Calculated properties

SrSnVO5 [C2/c] by r2SCAN+U -> heat of formation -2.5 eV/atom
Ti4CuSnC2 [P-6m2] by DFT (r2SCAN) -> heat of formation -0.6 eV/atom